| Compound | Space group | Case | Method | Remark | Result |
|---|---|---|---|---|---|
| monoclinic Al$_{3}$BN$_{4}$ | Cm | (010) face, terminated by Al$_{3}$BN$_{4}$ over Al$_{3}$BN$_{4}$, from the bulk band edges | hybrid DFT (HSE06) | - | ionisation energy 6.15 eV |
| hexagonal AlC$_{3}$Zr$_{4}$ | P6$_{3}$/mmc | - | DFT (r2SCAN) | - | formation energy per atom -0.89 eV atom⁻¹ |
| cubic Ca$_{3}$Ni$_{4}$Si$_{4}$ | I$\bar{4}$3m | (211) face, terminated by Si over 2 Si | DFT (r2SCAN) | - | work function 3.69 eV |
| rhombohedral BiO$_{3}$Sc | R3c | $\mathrm{N_{O}}$ defect | r2SCAN with HSE06 band edges | further charges may be stable | ZPL of the conduction-band-to-defect transition (initial charge state 0) 2.94 eV; relaxation energy for electron capture in charge state 0 0.90 eV; ⟨ħω⟩ (e⁻ capture, initial q = 0) 48 meV; lower bound on the electron–phonon coupling strength (Huang–Rhys S) for electron capture at defect charge 0 18.8; classical ΔE$_{b}$ for nonradiative electron capture at charge 0 1.16 eV; photoluminescence peak energy for radiative recombination of a conduction-band electron with the defect in charge state 0 2.04 eV |
| monoclinic B$_{2}$FeMn | P2$_{1}$/m | (100) face, terminated by FeB over MnB | DFT (r2SCAN) | - | isotropic part of the surface stress tensor (positive for tension) 2.1 N/m |
| CuPt-ordered Ga$_{0.5}$Al$_{0.5}$As | R3m | $\mathrm{V_{As}}$ defect, site 3a at 0 0 0.62 | r2SCAN with HSE06 band edges | further charges may be stable | ZPL of the conduction-band-to-defect transition (initial charge state +1) 0.90 eV; relaxation energy for electron capture in charge state +1 0.46 eV; ⟨ħω⟩ (e⁻ capture, initial q = +1) 14 meV; lower bound on the electron–phonon coupling strength (Huang–Rhys S) for electron capture at defect charge +1 33.0; classical ΔE$_{b}$ for nonradiative electron capture at charge +1 0.10 eV; photoluminescence peak energy for radiative recombination of a conduction-band electron with the defect in charge state +1 0.43 eV |
| TaW3 | P4/mmm | neutral W vacancy, site 2e at 0 0.5 0.5, W-rich | DFT (r2SCAN) | - | defect formation enthalpy ΔH$_{f}$ 3.99 eV |
| orthorhombic GdRe$_{4}$Si$_{2}$ | Pnnm | $\mathrm{V_{Gd}}^{0}$ defect, Gd-rich | DFT (r2SCAN) | - | defect formation enthalpy ΔH$_{f}$ 4.64 eV |
| orthorhombic AlGaO$_{3}$ | Pna2$_{1}$ | (001) face, terminated by Al over O and, on the other side, terminated by Ga over O | DFT (r2SCAN) | - | average surface formation energy 1.89 J/m2; mean direction-averaged surface stress (tensile positive) -3.7 N/m |
| tetragonal GdRbTe$_{4}$ | P4/nbm | (101) face, terminated by Te over Te | r2SCAN+rVV10 | - | specific surface energy 0.51 J/m2 |
| triclinic La$_{5}$Mo$_{2}$O$_{12}$ | P1 | (010) face, terminated by 3 O (out of 4 O) over 2 La, from the bulk band edges | r2SCAN+U | - | E$_{vac}$ − E$_{CBM}$ 2.55 eV |
| orthorhombic Au$_{2}$BaS$_{4}$Sn | C222$_{1}$ | $\mathrm{V_{Au}}$ defect, in the growth that favours it most | r2SCAN+rVV10 with HSE06 band edges | further charges may be stable | defect formation energy E^f for a mid-gap Fermi level 0.30 eV |
| monoclinic C$_{12}$H$_{12}$CaN$_{2}$O$_{8}$ | P2$_{1}$/c | $\mathrm{V_{C}}$ defect, site 4e at 0.28 0.58 0.06 | r2SCAN+rVV10 with HSE06 band edges | - | E(1+/0) - E$_{VBM}$ 0.40 eV; E$_{CBM}$ - E(1+/0) 3.49 eV; E(0/1−) - E$_{VBM}$ 2.51 eV; E$_{CBM}$ - E(0/1−) 1.38 eV |
| orthorhombic SSc$_{3}$Se$_{2}$ | Immm | (011) face, terminated by a half layer of Sc over Se | DFT (r2SCAN) | - | isotropic part of the surface stress tensor (positive for tension) 1.4 N/m |
| triclinic Ge$_{2}$Lu$_{2}$O$_{7}$ | P$\bar{1}$ | $\mathrm{V_{Ge}}$ defect, site 2i at 0.3 0.33 0.73, in the growth that favours it most | r2SCAN with HSE06 band edges | further charges may be stable | defect formation energy ΔH$_{D}$,q (q = +4, E$_{F}$ = E$_{V}$) 1.87 eV; defect formation energy ΔH$_{D}$,q (q = +3, E$_{F}$ = E$_{V}$) 1.36 eV; defect formation energy ΔH$_{D}$,q (q = +2, E$_{F}$ = E$_{V}$) 2.42 eV; defect formation energy ΔH$_{D}$,q (q = +1, E$_{F}$ = E$_{V}$) 3.98 eV; defect formation energy ΔH$_{D}$,q (q = 0, E$_{F}$ = E$_{V}$) 5.78 eV; defect formation energy ΔH$_{D}$,q (q = -1, E$_{F}$ = E$_{V}$) 8.35 eV |
| orthorhombic GaO$_{5}$ScSr$_{2}$ | - | $\mathrm{Mg_{Ga}}$ defect | r2SCAN with HSE06 band edges | further charges may be stable | E(0/1−) - E$_{VBM}$ 0.71 eV; E$_{CBM}$ - E(0/1−) 3.79 eV |
| tetragonal La$_{3}$O$_{7}$Ti$_{2}$ | I4/mmm | (001) face, terminated by La over O and, on the other side, terminated by TiO$_{2}$ over LaO | DFT (r2SCAN) | - | average surface formation energy 1.17 J/m2; mean direction-averaged surface stress (tensile positive) 0.6 N/m |
| tetragonal BaGaRuZn$_{2}$ | P4/mmm | (001) face, terminated by a half layer of BaGa over RuZn$_{2}$ | DFT (r2SCAN) | - | work function 2.82 eV |
| cubic Cu$_{4}$InMg | F$\bar{4}$3m | (110) face, terminated by a half layer of Cu over MgCu$_{2}$In | DFT (r2SCAN) | - | outward relaxation of surface Cu atoms relative to the slab center -0.26 Å |
| Mg4ZrN4 | P-1 | N vacancy, site 2i at 0.02 0.32 0.88 | r2SCAN with HSE06 band edges | further charges may be stable | ZPL position for hole capture by a center of charge +1 1.26 eV; Franck-Condon shift d$_{FC}$ for capture of a hole by a center of charge +1 0.69 eV; mean phonon energy E$_{ph}$ for capture of a hole by the +1 charge state 44 meV; classical NMP hole-capture barrier (initial charge state +1) 0.12 eV; photoluminescence peak energy for radiative recombination of a valence-band hole with the defect in charge state +1 0.57 eV; free-to-bound emission linewidth at 300 K (hole capture in charge state +1) 0.50 eV |
| pyrochlore Lu$_{2}$O$_{7}$Sn$_{2}$ | - | $\mathrm{H_{i}}$ defect, in the growth that favours it most | r2SCAN with HSE06 band edges | - | defect formation energy ΔH$_{D}$,q (q = +1, E$_{F}$ = E$_{V}$) -1.43 eV; defect formation energy ΔH$_{D}$,q (q = -1, E$_{F}$ = E$_{V}$) 5.32 eV |
| orthorhombic O$_{20}$Sn$_{7}$Ti$_{3}$ | Cmmm | $\mathrm{F_{O}}$ defect, site 8o at 0.2 0 0.3, in the growth that favours it most | r2SCAN with HSE06 band edges | further charges may be stable | defect formation energy ΔH$_{D}$,q (q = +1, E$_{F}$ = E$_{V}$) -2.56 eV; defect formation energy ΔH$_{D}$,q (q = 0, E$_{F}$ = E$_{V}$) 0.63 eV |
| monoclinic InO$_{6}$Sr$_{2}$Ta | C2/m | small hole polaron | DFT (r2SCAN) | - | self-trapping energy E$_{ST}$ 0.60 eV; E$_{t}$ − E$_{v}$ 1.88 eV; lattice distortion energy 1.28 eV |
| monoclinic BiO$_{3}$Y$_{3}$ | C2/m | $\mathrm{Bi_{O}}$ defect, site 4i at 0.06 0 0.19 | hybrid DFT (HSE06) | further charges may be stable | E(0/1−) - E$_{VBM}$ 0.00 eV; E$_{CBM}$ - E(0/1−) 0.71 eV |